crystal, symmetry, functional, mean electron effective mass [electron masses]
RbSeS2, P1, optB88-vdW, 0.86
Ca2MgPAs, Cmc21, DFT-PBEsol, 0.34